DFT results

We ran LAK on r2SCAN geometries on an O atom (bonded to 3 In and 1 Zn; 2.79 Å from the defect) at an O vacancy holding one H (charge +1; as H on metal; the missing O was bonded to 1 In and 3 Zn; nearest metals Zn at 1.9 Å, Zn at 2.0 Å, Zn at 2.2 Å, In at 2.4 Å and Zn at 3.0 Å) in indium zinc oxide (amorphous, 1 In per 1 Zn) (remark: such values missed their lab check; a learned potential made the glass; the sign means little, as η is near 1) and found that its C_Q(¹⁷O) is 2.30 MHz.

We ran r2SCAN+rVV10 on the reaction Ru(tmm)(CO)3 → Ru(tmm)(CO)2* + CO (Ru(tmm)(CO)3 = tricarbonyl(trimethylenemethane)ruthenium) at a full inhibitor layer of 3-hexyne (bound by hexyne + H* → C6H11*; 2.8 per nm²), less one molecule per cell, on Cu2O(100) with 5.6 bridging OH per nm² (a model of copper's native oxide) (1.43 nm² cell) and found that its transition-state Ru–O distance (reacting atoms) is 2.85 Å and its transition-state Ru–C distance (reacting atoms) is 3.31 Å.

We ran r2SCAN on a free-standing (110) nanofilm (thickness 0.67 nm) of tungsten (W) (No. 229) (slab of 3 atomic layers, ordered N adlayer (7 atoms/nm²) on the top surface, 300 K, transport along [11̄1̄]) (remark: not checked against measurements) and found that its Sharvin conductance per unit width with EF shifted by -0.2 eV is 7.85 G₀/nm, its Sharvin conductance per unit width with EF shifted by -0.1 eV is 8.19 G₀/nm, its Sharvin conductance per unit width with EF shifted by +0.1 eV is 7.02 G₀/nm and its Sharvin conductance per unit width with EF shifted by +0.2 eV is 6.10 G₀/nm.

We ran ωB97M(2) with measured sublimation enthalpies on the reaction Mo(CH2CHCH2)Cp(CO)2(g) + 3 H2(g) → Mo(s) + 4 C2H4(g) + 2 CO(g) (remark: the same calculation in ωB97M-V missed its lab check) and found that its enthalpy of reaction at 298 K is 1.70 eV.

When HCOOH adsorbed on H-terminated Si(110), with one H on each top Si atom (associative (non-dissociative) adsorption at 0.80 nm⁻²) is calculated with rev-vdW-DF2//r2SCAN+rVV10 (remark: not checked against measurements; at best metastable, as a reacted form is lower in r2SCAN+rVV10), the E_ads (negative for stable adsorption) is -0.19 eV.

When a boron-on-oxygen substitution in HZO (HfZrO₄) (No. 4) (ordered alloy, substitution at a 2a site surrounded by 2 zirconium, 1 hafnium and 1 oxygen atoms, on average 2.21 Å away) is calculated with r2SCAN with HSE06 band edges (remark: a further charge may be stable), the highest stable charge state is 3 e and the q_min (lowest stable charge state) is -3 e.

We ran HSE06 on the oxygen–carbon complex (O_N–C_Si) in beta-silicon nitride (charge -2, spin 1/2, on the N site with 3 Si at a mean 1.74 Å, about C1 symmetry, nucleus: Si with 1 O at 1.64 Å, 3 N at 1.75 to 2.08 Å and 1 C at 1.95 Å, 1.95 Å from the atom with the most spin) (remark: the isotropic part lacks core polarization) and found that its ²⁹Si A-tensor principal component of least magnitude is 34.5 MHz, its median-magnitude eigenvalue of A(²⁹Si) is 35.7 MHz and its largest-magnitude principal value of the ²⁹Si hyperfine tensor is 40.0 MHz.

When an H that isn't a hydroxyl's at an O vacancy holding one H (charge 0; with one electron trapped on metals) in indium gallium oxide (amorphous, 1 In per 1 Ga) is calculated with LAK on r2SCAN geometries (remark: not checked against measurements; a learned potential made the glass; such forms are almost never the stable ones; some sites may ionize in a larger cell), the average isotropic ¹H hyperfine coupling constant over 5 sites is 17 MHz, the lowest ¹H A_iso among 5 sites is 6 MHz, the maximum isotropic ¹H hyperfine coupling constant over 5 sites is 39 MHz and the standard deviation (1σ) of the ¹H isotropic hyperfine coupling constant over 5 sites is 12 MHz.